Calculated properties

- PdTiSi$_2$ in P2$_1$/m, +2.4% (100) biaxial strain: TPSS theoretical band-gap energy 0.00 eV
- GaInS$_2$ in P6$_3$mc: HSEsol theoretical band-gap energy 1.81 eV